At the transition-state theory on RPBE with r²SCAN+rVV10's prefactor level, a single Sn atom adsorbed at an A-type, square-microfaceted step of Re(0001) (remark: the same calculation in r2SCAN+rVV10 missed its lab check on barriers; only a scale, as the barrier is under 3 kT) shows a Γ<sub>hop</sub> per path for step descent at 400 °C of 1.1e+11 s⁻¹.
According to HSE06 ΔSCF on r²SCAN geometries, interstitial Ir in α-quartz SiO2 [P3221] (charge +3, atom: O with 2 Si at 1.71 to 1.72 Å and 1 Ir at 2.14 Å, 2.1 Å from the defect) (remark: such values missed their lab check) has a ΔE<sub>B</sub>(O 1s) relative to the perfect crystal of 3.89 eV.
According to r2SCAN, an isolated [001] nanowire with a diameter of 0.85 nm, made of ditantalum silicide [I4/mcm] (longitudinal transport at 300 K, one 18-atom Ta<sub>12</sub>Si<sub>6</sub> unit per period, from projections onto atom-centered spheres) (remark: magnetic here, unlike the bulk, perhaps spuriously; functionals differ widely on its moments) has a proportion of the total ballistic conductance G<sub>bal</sub> on atoms with reduced coordination of 86.0 %.
At the transition-state theory with Eckart tunneling on r²SCAN-D4//ωB97X-D3(BJ) level, the gas-phase protolysis Ti(N(CH3)2)3Cp + CH3OH → Ti(N(CH3)2)3(CH3O) + CpH (remark: the same calculation in ωB97M-V missed its lab check on rates; part of the path wasn't followed, so the barrier may be higher) shows a log10 rate constant (cm3 molecule-1 s-1, 100 °C, high-P limit) of -20.6, a log10 rate constant (cm3 molecule-1 s-1, 200 °C, high-P limit) of -19.4, a log10 rate constant (cm3 molecule-1 s-1, 300 °C, high-P limit) of -18.6 and a log10 rate constant (cm3 molecule-1 s-1, 400 °C, high-P limit) of -18.1.
At the transition-state theory on ωB97M-V//r²SCAN+rVV10 with a CCSD(T) cluster correction level, the reaction Ge-H* + SiH2Cl2 → Ge-SiH2Cl* + HCl (ligand exchange on a hydrogen-ended surface) on Ge(100)-(2×1), with one H on each dimer atom (1.28 nm² cell) (remark: not checked against measurements) shows a base-10 logarithm of the per-site rate (s⁻¹, per free site) of barrier crossing from the gas at 1 Torr and 100 °C of -19.8, a base-10 logarithm of the per-site rate (s⁻¹, per free site) of barrier crossing from the gas at 1 Torr and 200 °C of -15.2, a base-10 logarithm of the per-site rate (s⁻¹, per free site) of barrier crossing from the gas at 1 Torr and 300 °C of -12.1, a base-10 logarithm of the per-site rate (s⁻¹, per free site) of barrier crossing from the gas at 1 Torr and 400 °C of -10.0, a log10 of the rate constant in s⁻¹ from the adsorbed state at 100 °C of -12.9 and a log10 of the rate constant in s⁻¹ from the adsorbed state at 200 °C of -7.5.
At the HSE06 ΔSCF on r²SCAN geometries level, a complex of interstitial Li and Sn substituting for Hf in m-hafnium oxide (charge +1, atom: Sn with 7 O at 2.05 to 2.53 Å and 1 Li at 2.41 Å, part of the defect) (remark: such values missed their lab check, which had only other elements) shows a ΔE<sub>B</sub>(Sn 3d) relative to Sn_Hf (q = 0) of 0.25 eV.
At the HISS level, a complex of a N-site vacancy and P substituting for N in gallium nitride (net magnetization 0 μB (q = +3), 1 μB (q = +2)) (remark: one charge is never the lowest (negative U); such values missed their lab check) shows a Franck–Condon energy E<sub>FC</sub> in final charge state +3, from the ground-state geometry of initial charge state +2 of 0.91 eV, a HR factor, q = +3, starting at the q = +2 geometry of 40, an effective vibrational energy ħΩ of the charge +3 state along the +3/+2 configuration coordinate of 20 meV, a Franck–Condon energy E<sub>FC</sub> in final charge state +2, from the ground-state geometry of initial charge state +3 of 0.97 eV, a HR factor, q = +2, starting at the q = +3 geometry of 40 and an effective vibrational energy ħΩ of the charge +2 state along the +3/+2 configuration coordinate of 22 meV.
According to r²SCAN on HSE06 geometries, a complex of Y substituting for Al and N substituting for O in sapphire (alumina) (charge 0, spin 1/2, about C1 symmetry, nucleus: O with 4 Al at 1.86 to 1.98 Å, 2.63 Å from the atom with the most spin) has a C<sub>Q</sub>(¹⁷O) of 2.17 MHz and a spin density integrated over the atom's Voronoi cell of 0.034 electrons.
At the r²SCAN with semicore states level, a Zn atom (bonded to 4 O at 1.94 to 2.06 Å) in In-Zn-O in the amorphous phase (In:Zn at. ratio 1:2) (melt-quench model no. 6, without defects) (remark: such values missed their lab check; a learned potential made the glass) shows a ⁶⁷Zn NQCC (C_Q) of -24.8 MHz.
At the DD-RSH-CAM level, Er substituting for Pb in galena (lead sulfide) [Fm-3m] shows a nearest-neighbor Er-S distance (charge state +1) of 2.76 Å and a distance of the Er atom from the lattice site, charge +1 of 0.00 Å.
At the r²SCAN+rVV10 level, Bi adatom on bare WC(0001), W-terminated shows a closest W separation at the energetically most favourable adsorption site of 2.76 Å, an adsorption height at the most stable site, measured from the clean surface's topmost atom of 2.31 Å, a net atomic charge from Bader analysis at the most stable site of -0.22 e and an absolute value of the Hirshfeld-projected spin moment on the adatom, most stable site of 0.00 μ_B.
At the rev-vdW-DF2 level, CHCHCHCHCCH adsorbed on Ir(100) shows a shortest C–Ir bond length between adsorbate and surface of 2.05 Å and a longest C-C bond length in the adsorbate of 1.49 Å.
According to r2SCAN, the 105 O atoms in amorphous In-Ga-Zn-O (In:Ga:Zn = 10:1:1) (melt-quench model no. 7, without defects) (remark: not checked against measurements; a learned potential made the glass) has a mean initial-state 1s binding energy of the 13 O atoms bound to 2 In and 1 Ga minus that of all O atoms of -0.04 eV, a site-averaged initial-state O 1s core-electron binding energy (CEBE) shift in the 2 In + 1 Ga + 1 Zn coordination environment (4 sites, zero at the mean of all O) of 0.59 eV, an initial-state ΔBE(O 1s), avg. of the 25 atoms bonded to 3 In vs. avg. of all O of -0.28 eV, a mean initial-state 1s binding energy of the 7 O atoms bound to 3 In and 1 Ga minus that of all O atoms of 0.17 eV, a mean initial-state 1s binding energy of the 15 O atoms bound to 3 In and 1 Zn minus that of all O atoms of 0.16 eV and an initial-state ΔBE(O 1s), avg. of the 36 atoms bonded to 4 In vs. avg. of all O of 0.06 eV.
At the r²SCAN+rVV10 level, the band of the Mo-Cl stretch of Cl bonded to Mo and Ti (mixed with the motion of the slab's own bonds; 2 modes per cell) at the reacting site after the step MoO2Cl2 → MoO2Cl* + Cl* on bare TiN(100) (A<sub>cell</sub> = 1.2 nm²) (remark: such values missed their lab check in r2SCAN+rVV10; the product may have lower forms; less sure, as it couples to atoms that were held) shows a lowest harmonic frequency in the band of 325 cm^-1 and a ν̃_harm of the band's highest-wavenumber component of 356 cm^-1.
At the TASK level, carbon interstitial near the interface of nitrided SiO<sub>2</sub> on polar 4H-SiC surfaces (5.5 Å into the amorphous SiO2 from interface 1, the Si face, (0001), of 4H-SiC against nitrided SiO2, bonded to 1 O + 1 Si at charge +2, bonded to 1 O + 2 Si at charge -1) (remark: one site in one model; one charge is only metastable; includes a wider rearrangement of the stack; the defect moves or rebonds away from this site; the same calculation in HSE06 missed its lab check) shows an E(0/-1) − E<sub>V</sub> in terms of the 4H-SiC valence band edge of 3.17 eV.
At the LAK on r²SCAN geometries level, a Ga atom (with a share of the trapped electrons; neighbours O at 1.85, 1.89 and 1.91 Å; nearest metal Ga at 2.60 Å; 1.71 Å from the defect) at an O vacancy (charge 0; the missing O was bonded to 3 Ga; nearest metals Ga at 1.4 Å, Ga at 1.7 Å, Ga at 2.4 Å, Ga at 3.5 Å and In at 3.6 Å) in amorphous In-Ga-Zn-O (In:Ga:Zn = 1:4:1) (remark: such values missed their lab check; a learned potential made the glass) shows a C_Q(⁷¹Ga) of -21.6 MHz and an EFG tensor asymmetry of 0.32.
At the rev-vdW-DF2 level, subsurface interstitial H under the stepped Rh(211) surface (the most weakly bound atom of an adsorbed layer of 15.5 H atoms/nm² (11 per cell), with the others left on the surface, most stable site 2.15 to 4.3 Å deep) (remark: this method missed its lab check on pure metals) shows a relative energy (on-surface hydrogen taken as zero) of 0.65 eV.
At the r2SCAN level, a substrate-free layer, 4.12 nm thick, parallel to the (001) plane of niobium arsenide [I4<sub>1</sub>md] (28 atomic planes, different top and bottom terminations (top: Nb), 300 K, current flow in the better-conducting in-plane ⟨100⟩ direction) (remark: not checked against measurements; magnetic here, unlike the bulk, perhaps spuriously; very sensitive to the Fermi level) shows a ballistic conductance per unit width at E − E<sub>F</sub> = -0.2 eV of 12.9 G₀/nm, a ballistic conductance per unit width at E − E<sub>F</sub> = -0.1 eV of 10.1 G₀/nm, a ballistic conductance per unit width at E − E<sub>F</sub> = +0.1 eV of 6.82 G₀/nm and a ballistic conductance per unit width at E − E<sub>F</sub> = +0.2 eV of 7.93 G₀/nm.
At the r²SCAN+rVV10//rev-vdW-DF2 level, Al(C<sub>2</sub>H<sub>5</sub>)<sub>3</sub>* → Al(C<sub>2</sub>H<sub>5</sub>)<sub>2</sub>* + C<sub>2</sub>H<sub>5</sub>* on the (111) face of Al<sub>3</sub>Sc, Al/Sc-terminated, with 2.5 Cp nm⁻² preadsorbed (lateral cell area: 2.03 nm²) (remark: the same calculation in rev-vdW-DF2 missed its lab check on clean surfaces' barriers; any barrier to entering the layer is left out) shows a transition-state energy referenced to the vapor-phase reactant of -0.80 eV.
At the r2SCAN level, an O atom (bonded to 4 Ga; 2.72 Å from the defect) at interstitial H (charge -1; as H on metal; nearest metals Ga at 1.6 Å, Ga at 2.0 Å, Ga at 2.7 Å, Ga at 2.9 Å and Ga at 2.9 Å) in a-Ga<sub>2</sub>O<sub>3</sub> (remark: such values missed their lab check; a learned potential made the glass; usually not the lowest form at this charge) shows a nuclear quadrupole coupling constant C_Q of ¹⁷O of 2.87 MHz and an EFG tensor asymmetry of 0.31.
At the PBEsol on HSE06 geometries level, an O vacancy with added 2 H (charge 0; 0.2 Å into the Si from the interface; nearest its centre are Si at 1.0 Å, H at 1.4 Å and O at 1.4 Å) in a stack of Al<sub>2</sub>O<sub>3</sub> on (001)-oriented Si (remark: atoms' shifts narrowly missed their lab check; one small model of the interface; includes a wider rearrangement of the stack) shows a defect-induced Si 2p BE shift in the initial-state approximation (one atom, 1.0 Å from the defect center) of -0.41 eV, a defect-induced O 1s BE shift in the initial-state approximation (one atom, 1.4 Å from the defect center) of 1.04 eV, a defect-induced Si 2p BE shift in the initial-state approximation (one atom, 2.5 Å from the defect center) of 0.09 eV, a defect-induced Al 2p BE shift in the initial-state approximation (one atom, 2.6 Å from the defect center) of 0.10 eV, a defect-induced initial-state Si 2p binding-energy shift for one atom 2.7 Å from the defect center (lower-valued of 2 site types at that distance) of -1.04 eV and an initial-state Si 2p core-level shift (CLS) in binding energy due to the defect for a single atom at 2.7 Å from its centre (higher in value of 2 inequivalent sites there) of -0.02 eV.
At the RPBE//rev-vdW-DF2 level, the reaction Cu(Me-amd)* → Cu(CH3NC(CH2)NCH3)* + H* on Al/Cu-terminated θ-CuAl2(101) (Me-amd: N,N'-dimethylacetamidinate) shows a transition-state energy relative to the adsorbed reactant of 1.77 eV and a transition-state energy referenced to the vapor-phase reactant of -1.64 eV.
According to B3LYP-D4/C-PCM, Si-O bond breaking by H2O in the water-solvated Si(OH)<sub>2</sub>F-OSiH<sub>3</sub> cluster model of SiO<sub>2</sub> (associative route in pure H₂O, 6 explicit waters in addition to the reactants) (remark: this method missed its lab check) has a Gibbs free energy increase at 25 °C between the two points that define the ωB97M-V barrier of 48.6 kJ/mol.
According to PBEsol on rescaled r²SCAN geometries, a free-standing 0.56 nm diameter [110] nanowire of Al3Hf [I4/mmm] (D022 structure, 8 atoms per repeat, as Al6Hf2) (remark: partly reconstructed from the ideal cut; functionals differ widely on its moments; another spin state competes) has a max. site magnetic moment of 0.00 μ_B.